DFT results

Within r2SCAN, F on S's site next to O on S's site in 2H-MoS2 (P63/mmc) (2H polytype, at the measured lattice, charge -1) is found to have a Bader charge on a single Mo atom at 3.7 Å from the defect centre of 1.25 e, a mean QTAIM charge q(S) of 2 atoms 3.8 Å from the centre of the defect of -0.65 e and a mean QTAIM charge q(Mo) of 2 atoms 5.0 Å from the centre of the defect of 1.24 e.